First-principles data

At the r2SCAN-D4//ωB97X-D3(BJ) level, the vapor-phase conversion of TiI4 and SiH2Cl2 into TiHI3 and SiHCl2I by exchange of ligands (remark: not checked against measurements) shows a ΔH‡ (298 K, singlet path, vs. separated reactants) of 107.5 kJ mol⁻¹.
According to LAK ΔSCF on r2SCAN geometries, an O atom (neighbours Zn at 1.91 Å (which has 4 O), In at 2.07 Å (4 O), In at 2.20 Å (5 O); 2.87 Å from the defect) at an O vacancy (charge 0; the missing O was bonded to 3 In; nearest metals In at 1.8 Å, In at 1.9 Å, In at 2.3 Å, Ga at 3.2 Å and Zn at 3.6 Å) in low-density amorphous InGaZnO4 (4.75 g/cm³) (remark: not checked against measurements; a learned potential made the glass) has an O 1s core-level binding energy shift relative to the O average in the defect-free film of -0.65 eV.
According to HSE06-D3(BJ)//r2SCAN+rVV10, the reaction O-H* + MoO2Cl2 → O-MoO2Cl* + HCl at a full inhibitor layer of butanoic acid (bound by nPrCOOH + OH* → C4H7O2* + H2O; 3.4 per nm²), less one molecule per cell, on amorphous SiO2 with 4.1 OH per nm² (1.45 nm² cell) (remark: not checked against measurements; one patch of a glass that a learned potential made; the slab has a lower form) has an apparent barrier (transition state vs. separated reactants) of -0.28 eV, an activation barrier from the adsorbed state of 0.51 eV, an adsorbed-product state energy with respect to the isolated reactants of -0.48 eV and a ΔEr for non-interacting reactants going to non-interacting products of -0.26 eV.
According to HSE06 (partly with r2SCAN force constants) + T-matrix and Boltzmann transport, N on the O site (NO) in monoclinic HfO2 (threefold-coordinated O site, -1 charge state, free-carrier scattering neglected, defect concentration 1×10²⁰ cm⁻³, directionally averaged) (remark: the same calculation in r2SCAN missed its lab check on dopants that give free carriers; the defect's scattering is probably a little low; the host's anharmonic force constants fit less well than usual) has a κ_lat at 300 K with the defect modeled as a pure force-constant perturbation of 12.7 W/(m·K).
At the r²SCAN level, the C–Si complex (CO–SiHf) in monoclinic HfZrO4 [Pc] (polar orthorhombic phase, Hf and Zr in alternate (001) planes, charge +4, at a 4-fold site of O, C1 symmetry, local vibrational mode: the 5th highest of 5) (remark: may lie within the host's longitudinal optical band) shows a KE(defect Si)/KE(mode) of 0.04 and a normalized kinetic energy distribution (KED) weight in the mode for a neighboring O atom 1.85 Å away from the defect's Si of 0.03.
According to transition-state theory on ωB97M(2)//PBE0-D3(BJ), the gas-phase reaction TeH(NCO) → Te + HNCO (remark: not checked against measurements; the products need a change of spin) has a log10(k∞/s⁻¹) at 200 °C of -5.8, a log10(k∞/s⁻¹) at 300 °C of -2.4 and a log10(k∞/s⁻¹) at 400 °C of -0.1.
At the rev-vdW-DF2 on r2SCAN+rVV10 geometries level, one Au atom on free-standing monolayer 1H-MoS2 with O in place of both S atoms of one column (remark: the same calculation in r2SCAN+rVV10 missed its lab check; a site away from the opening is lower) shows an E_sheet + E_free atom − E_sheet+atom at the most stable site of 0.82 eV and an energy change from an adatom on the pristine sheet to the most stable site of 0.08 eV.
According to r2SCAN+rVV10, a single Ru adatom on Ru(0001) (remark: functionals disagree on its spin) has a minimum adatom–Ru distance at the TS of the lowest-barrier hop of 2.39 Å, an elevation above the unadsorbed surface's outermost atom at the activated state of the easiest hop of 1.91 Å, an atoms-in-molecules (AIM) charge at the saddle point of the minimum-barrier hop of 0.06 e and an abs(μ_spin) on the adatom (Hirshfeld, easiest-hop saddle) of 2.10 μ_B.